DFT results

PF3/Rh(211), 1.07 nm² cell by rev-vdW-DF2 (remark: a forced packing, past saturation) => φ (coverage 7.5 nm⁻²) 5.89 eV, q_Bader per adsorbate (average, 7.5 nm⁻²) 0.03 e